First-principles data

Ga₂AlInAs₃Sb (Cm, no. 8) / DFT-LDA / E_mix (ref. Ga₂Al₂As₃Sb and Ga₂In₂As₃Sb, both Fmm2): -0.830 meV/atom